Simulation summary

LC-ωPBE-D3(BJ)/SMD//B3LYP-D4 gives the wet-etch step in which OH⁻(aq) breaks the Si-Si bond of SiF3-Si(SiH3)2GeH3 (cluster model of SiGe) (associative attack at 1 molar etchant, with 3 more water molecules included explicitly) (remark: this method missed its lab check) a Gibbs free energy of the first intermediate (adduct) relative to the separated reactants at 25 °C of -67.4 kJ/mol, a Gibbs energy at 25 °C of the second transition state, where the silicon–oxygen bond forms, referenced to infinitely separated reactants of -27.0 kJ/mol, a free energy of intermediate 2 (an adduct) with respect to the isolated reactants at 25 °C of -34.8 kJ/mol, a TS3 Gibbs energy relative to the reactant asymptote, Si-Si bond rupture, 25 °C of 2.0 kJ/mol, a relative free energy ΔG of the bond-cleaved intermediate Int3 bearing a new group on the centre at 25 °C (separated reactants taken as zero) of -27.2 kJ/mol and a ΔG_TS4 relative to the sum of the isolated reactants (H transfer, T = 25 °C) of -25.0 kJ/mol.
DLPNO-CCSD(T)/CBS//B3LYP-D4 plus ωB97M-V/SMD solvation gives the splitting of the silicon model compound SiF3-SiH2SiH3 at the Si-Si bond by the F⁻ anion in water (associative attack at 1 molar etchant, with 3 more water molecules included explicitly) (remark: this method missed its lab check) a Gibbs free energy of the first intermediate (adduct) relative to the separated reactants at 25 °C of -23.1 kJ/mol, a Gibbs energy at 25 °C of the second transition state, where the silicon–oxygen bond forms, referenced to infinitely separated reactants of 3.3 kJ/mol, a free energy of intermediate 2 (an adduct) with respect to the isolated reactants at 25 °C of 0.7 kJ/mol, a TS3 Gibbs energy relative to the reactant asymptote, Si-Si bond rupture, 25 °C of 52.8 kJ/mol, a relative free energy ΔG of the bond-cleaved intermediate Int3 bearing a new group on the centre at 25 °C (separated reactants taken as zero) of 27.3 kJ/mol and a Gibbs free energy of the fourth transition state (2 H transfers) relative to the separated reactants at 25 °C of 29.6 kJ/mol.
PBE0-D3(BJ)/SMD//B3LYP-D4 gives Si-H bond scission in SiF3-H by OH⁻ with N(CH3)4⁺ in water (3 additional explicit water molecules, 1 M preassociated etchant, associative pathway) (remark: this method missed its lab check) a Gibbs free energy of the first intermediate (adduct) relative to the separated reactants at 25 °C of -76.2 kJ/mol, a free energy of intermediate 2 (an adduct) with respect to the isolated reactants at 25 °C of -40.5 kJ/mol, a Gibbs energy of the third transition state relative to the separated reactants (Si-H breaks and 3 H transfers, 25 °C) of 17.7 kJ/mol and a Gibbs energy ΔG of the post-reactive complex relative to the reactants at infinite separation (25 °C) of -149.6 kJ/mol.
PBE0-D3(BJ)/SMD//B3LYP-D4 predicts that aqueous-phase Si–N bond breaking by H3PO4 in silicon nitride modeled by the Si(NHSiH3)2(OH)-NHSiH3 cluster (associative attack at 1 molar etchant, with 3 more water molecules included explicitly) (remark: this method missed its lab check) has a Gibbs free energy of the first intermediate (adduct) relative to the separated reactants at 25 °C of 8.1 kJ/mol, a free energy of intermediate 2 (an adduct) with respect to the isolated reactants at 25 °C of 4.5 kJ/mol and a ΔG_TS2 relative to the free reactants (Si-N breaking, T = 25 °C) of 9.1 kJ/mol.
ωB97M-V/C-PCM//B3LYP-D4 predicts that the Si–Si bond-breaking reaction between NH3 and the silicon model molecule SiH3-SiH3 in H2O solution (with 3 extra water molecules treated explicitly, 1 mol L⁻¹ etchant, direct pathway involving no adduct) (remark: this method missed its lab check) has a Gibbs free energy of Int-1 referenced to reactants at infinite separation, after bond cleavage with a new group on the center, T = 25 °C of 130.8 kJ/mol, a ΔG of the second intermediate vs. separated reactants (bond broken, new group bound to the center, 25 °C) of 110.6 kJ/mol and a free energy at 25 °C of the third activated complex (2 hydrogen transfers) with the separated reactants taken as zero of 111.7 kJ/mol.
ωB97M-V/SMD//B3LYP-D4 gives the aqueous cleavage of the Ge-O bond of Ge(GeH3)3-OH (a cluster model of germanium) by HF2⁻ (associative attack at 1 molar etchant, with 3 more water molecules included explicitly) (remark: this method missed its lab check) a Gibbs free energy of the first intermediate (adduct) relative to the separated reactants at 25 °C of 38.7 kJ/mol and a free energy of intermediate 2 (an adduct) with respect to the isolated reactants at 25 °C of 22.7 kJ/mol.